According to r2SCAN+rVV10, InMo3Re3Te6Se2 (space group R3) has a mean atomic volume of 24.0 Å^3/atom.
According to HSE06 hybrid DFT, CaO2 (calcium dioxide) (space group Pa-3) has a magnetic moment of 0.00 μB/atom.
At the r2SCAN meta-GGA level, TiTa(PO4)3 (space group R-3) shows an enthalpy of formation of -2.76 eV atom⁻¹.
According to r2SCAN meta-GGA, a (001)-oriented Y2RuIr surface (space group Pmma) (remark: on the first side of (001), C next to Y, H to Ir and Y) has a DFT-r2SCAN reaction barrier for CH4 dissociation from the adsorbed molecular precursor of 0.78 eV, a r2SCAN E_act for surface dissociation of CH4 (gas-phase initial state) of 0.64 eV and an energy of the CH4 dissociation transition state with the r2SCAN functional of 0.64 eV.
According to r2SCAN meta-GGA, Ta5Au4C3 (space group R-3m) has a shear modulus of 53 GPa and an elastic modulus (E) of 148 GPa.
According to r2SCAN meta-GGA, In2Hf2Ta2N3 (space group P-3m1) has a shear modulus of 92 GPa and an elastic modulus (E) of 236 GPa.
According to r2SCAN meta-GGA, Ti2Nb2C3 (space group C2/m) has a shear modulus of 135 GPa and an elastic modulus (E) of 336 GPa.
According to HSE06 hybrid DFT, Ba6PbCo2W3O18 (space group P-3m1) has a calculated band gap E_g of 3.32 eV.